DFT results

We ran RPBE//rev-vdW-DF2 on decomposition of adsorbed SiH(CH3)3 to adsorbed SiH(CH3)2 and adsorbed CH3 on the Mo(110) surface (remark: not checked against measurements) and found that its reaction energy (each species adsorbed separately) is -1.32 eV.
We ran RPBE//rev-vdW-DF2 on H loss from cyclo[CH(CH3)CH2CH2CH2CH2]* to the surface, giving cyclo[C(CH3)CH2CH2CH2CH2]* + H*, on Ru(0001) (remark: not checked against measurements) and found that its reaction energy (each species adsorbed separately) is 0.65 eV.